{"compound": "diffusion of the pair of substitutional O and a vacancy on N sites along the Σ3 (112)[1-10] symmetric tilt grain boundary in rock-salt TiN", "method": "RPBE", "remark": "not checked against measurements", "ΔE_seg (reference: same defect in bulk TiN, negative = segregation favored) [eV]": -0.97}